Simulation summary

DFT-r2SCAN predicts that BaPbO₃ (barium metaplumbate) (C2/m) has a mean distance d_avg of the 6 nearest atoms from the Ba site of 2.704 Å.
DFT-r2SCAN predicts that Ba4Se2BrCl3 (Cm) has a mean distance d_avg of the 6 nearest atoms from the Ba site of 3.251 Å.
DFT-r2SCAN predicts that NaAuBaSe₂ (P2/c) has a mean distance d_avg of the 6 nearest atoms from the Ba site of 3.305 Å.
DFT-r2SCAN predicts that Cs₂BaMg₂S₄ (C2/m) has a mean distance d_avg of the 6 nearest atoms from the Ba site of 3.164 Å.